DFT results

Compound  Symmetry  Case  Functional  Result
aluminium nitride  -  Zn_Al–Ca_Al, charge -1, spin 1/2, about Cs symmetry, nucleus: N with 4 Al at 1.86 to 1.91 Å, 2.79 Å from the atom with the most spin, mean of 2 alike  HSE06  isotropic part of the nitrogen-14 hyperfine tensor 3.35 MHz; dipolar hyperfine coupling T of ¹⁴N (A∥ = A_iso + 2T) 2.38 MHz; net unpaired spin inside the atomic Voronoi polyhedron 0.040 electrons; s-projected spin magnetization within the atom's PAW sphere 0.002 electrons; spin-up minus spin-down p occupation in the atom's PAW sphere 0.030 electrons
h-boron nitride  P6₃/mmc, hexagonal  V_N–Be_B, at the measured lattice, charge -1, spin 1/2, about C2v symmetry, nucleus: N with 3 B at 1.43 to 1.47 Å, 1.47 Å from the atom with the most spin, mean of 2 alike  PBEsol on HSE06 geometries  isotropic part of the nitrogen-14 hyperfine tensor -2.90 MHz; dipolar hyperfine coupling T of ¹⁴N (A∥ = A_iso + 2T) 0.30 MHz; C_Q(¹⁴N) 0.39 MHz; net unpaired spin inside the atomic Voronoi polyhedron 0.009 electrons